First-principles data

Ce<sub>3</sub>Ru<sub>4</sub>Al<sub>12</sub> (space group P6<sub>3</sub>/mmc), neutral cerium vacancy defect, μ_Ce at the Ce-rich limit; r²SCAN; formation energy 3.02 eV
Cu<sub>2</sub>CdGeSeS<sub>3</sub>(010) (space group Cm), terminated by half a plane of CuS over CdGeSeS; r²SCAN; work function 5.66 eV
Nb<sub>9</sub>MoO<sub>25</sub>(10-1) (space group C2), terminated by half a plane of O over NbO; r2SCAN+U; surface energy 0.85 J/m2
FeSnF<sub>4</sub>(101) (space group P-1), terminated by half a plane of Fe over F, from the bulk band edges; r2SCAN+U; ionization energy 4.98 eV
Sr<sub>4</sub>Bi<sub>2</sub>O(103) (space group I4/mmm), terminated by half a plane of Sr over Bi, from the bulk band edges; HSE; ionization energy 2.19 eV
Sr2MgMoO6 (space group I4/m), (001) surface, ending in MgMoO4 over Sr2O2, from the bulk band edges; r²SCAN; electron affinity 3.79 eV
delafossite AgScO<sub>2</sub>(11-20), terminated by AgScO<sub>2</sub> over AgScO<sub>2</sub>, from the bulk band edges; HSE; electron affinity 2.00 eV
LaY7O12 (space group C2/c), interstitial O; r2SCAN with HSE06 band edges; transition level above valence band (+1/0) 0.80 eV; transition level below conduction band (+1/0) 4.77 eV; transition level above valence band (0/-2) 1.87 eV; transition level below conduction band (0/-2) 3.70 eV
titanite-type CaAlSiO<sub>4</sub>F, substitutional cerium impurity at the calcium site; r2SCAN with HSE06 band edges; unpaired electrons (charge +2) 0.00; unpaired electrons (charge +1) 1; unpaired electrons (charge 0) 2; unpaired electrons (charge -1) 1; unpaired electrons (charge -2) 2; unpaired electrons (charge -3) 1
MoRu<sub>3</sub>(100) (space group Pmmn), terminated by MoRu<sub>3</sub> over MoRu<sub>3</sub>; r²SCAN; surface energy 2.52 J/m2
Ba2BiInS5 (space group Cmc21), Bi on In's site; HSE (remark: further charges may be stable); transition level above valence band (+1/0) 0.27 eV; transition level below conduction band (+1/0) 2.00 eV
ZB indium monoarsenide, substitutional boron impurity at the arsenic site, at the chemical potential limit most favorable to the defect; r2SCAN+rVV10 with HSE06 band edges (remark: further charges may be stable); formation energy with Fermi level in mid gap 2.91 eV